DFT results

Crystal  Space group  Case  Theory  Result  measured
BS2  P21/c  -  LDA  calculated largest spacing between adjacent energy levels near the Fermi level 2.216 eV; calculated energy gap between occupied and unoccupied states 2.216 eV  -
tetragonal Li2SrSiO4 (lithium strontium orthosilicate)  I-42m, no. 121  -  r2SCAN+D4  calculated largest spacing between adjacent energy levels near the Fermi level 5.974 eV; calculated energy gap between occupied and unoccupied states 5.974 eV  -
SiO2  Ibam  V substituting for Si (site 2 of 2), 1 in 12  M05-2X  calculated largest spacing between adjacent energy levels near the Fermi level 8.028 eV; calculated energy gap between occupied and unoccupied states 8.028 eV; cell spin magnetic moment 1 Bohr magnetons; maximum local spin moment 0.918 Bohr magnetons  undoped SiO2 (quartz, P3121): band gap = 9.0 eV (approximate)
CsNa2Bi  Pmmn  -  HSE06  calculated largest spacing between adjacent energy levels near the Fermi level 0.481 eV; calculated energy gap between occupied and unoccupied states 0.481 eV  -
monoclinic CuSi2P3  Cc, no. 9  arsenic atom occupying a phosphorus lattice site (As_{P}) (site 2 of 3), 1/18 substitution  r2SCAN+SOC  calculated largest spacing between adjacent energy levels near the Fermi level 0.540 eV; calculated energy gap between occupied and unoccupied states 0.540 eV  -
monoclinic Mo4Se5Te3  Cm, no. 8  sulfur atom occupying a selenium lattice site (S_{Se}) (site 1 of 5), with 20% sulfur  B3LYP  calculated largest spacing between adjacent energy levels near the Fermi level 1.600 eV; calculated energy gap between occupied and unoccupied states 1.600 eV  -
orthorhombic Ta2O5 (tantala)  Pmmn, no. 59  germanium atom occupying an oxygen lattice site (Ge_{O}) (site 1 of 3), with 5% germanium  r2SCAN+D3(BJ)  calculated largest spacing between adjacent energy levels near the Fermi level 1.170 eV; calculated energy gap between occupied and unoccupied states 0.845 eV  undoped Ta2O5 (phase not stated): band gap = 3.85 eV (crystalline)
6H-zinc sulphide  P6_3mc, no. 186  arsenic atom occupying a zinc lattice site (As_{Zn}) (site 2 of 3), 1/24 substitution  r2SCAN+D3(BJ)-ATM  calculated largest spacing between adjacent energy levels near the Fermi level 1.250 eV; calculated energy gap between occupied and unoccupied states 0.000 eV  undoped ZnS (6H, P63mc): band gap = 3.84 eV